{"formula": "amorphous SiO2 with a surface OH concentration of 4.1 per nm²", "case": "reaction O-H* + SiH3(NSi2H6) → O-SiH3* + disilazane (first ligand exchange), surface supercell of 1.45 nm²", "xc": "transition-state theory on r2SCAN+rVV10", "remark": "this method missed its lab check on barriers; one patch of a glass that a learned potential made", "log10(k/s⁻¹) from the adsorbed state at 300 °C": 6.6, "log10(k/s⁻¹) from the adsorbed state at 400 °C": 7.3}
{"formula": "clean Si(001)-(2×1) whose top two atomic layers are Ge", "case": "reaction SiHCl3(g) → SiHCl2* + Cl* (dissociative adsorption; the two halves go to the two atoms of one dimer) at whichever two nearby dimer atoms give the lowest path (bare Ge and bare Ge), surface supercell of 2.36 nm²", "xc": "transition-state theory on rev-vdW-DF2//r2SCAN+rVV10", "remark": "r2SCAN+rVV10 missed its lab check on barriers", "log10(k/s⁻¹) from the adsorbed state at 800 °C": 9.6, "log10(k/s⁻¹) from the adsorbed state at 1000 °C": 9.9}